First-principles data

We ran RPBE ΔSCF on r2SCAN+rVV10 geometries on a surface Ir atom (bonded to 9 Ir, and to 2 C of the adsorbate; 1.1 Å below the adsorbate-free surface's top heavy atom; one of 2 alike) beside intact adsorbed aniline on p(2×2)-O/Ir(111) (0.25 ML, fcc hollow) (areal coverage of 0.98 per square nanometer) (remark: its lab check passed, but had no case like this; a bond of the surface opens) and found that its iridium 4f7/2 electron binding energy below the Fermi level after calibration against a single experimental peak is 60.74 eV and its Ir 4f7/2 core-level shift with respect to the substrate line is -0.07 eV.